DFT results

rMS-RPBEl run on BaAg2HfSe4 (I222), (001) surface, 8.5 Å film finished: electron affinity χ = 3.47 eV
HSE run on Sr5SnSe6 (C2/m, no. 12), (010) slab, 13.1 Å slab finished: electron affinity χ = 1.57 eV
GGA-PBEsol run on Cd3Hg2S3Se2 (C2), (100) surface, 4.7 Å film finished: electron affinity χ = 3.87 eV
GGA-PBEsol run on KLiZnTe2 (I-4m2, no. 119), (100) slab, 13.0 Å slab finished: electron affinity χ = 2.97 eV